{"formula": "tetragonal In5PdSc", "sg": "P4/mmm, #123", "xc": "DFT (r2SCAN)", "width of the hyperbolic region [eV]": 0.00, "mean imaginary dielectric constant ε₂ due to interband transitions at wavelengths of 800 to 2500 nm": 33}
{"formula": "tetragonal PdRhZr4", "sg": "P4/mcc, #124", "xc": "DFT (r2SCAN)", "width of the hyperbolic region [eV]": 0.00, "mean imaginary dielectric constant ε₂ due to interband transitions at wavelengths of 800 to 2500 nm": 56}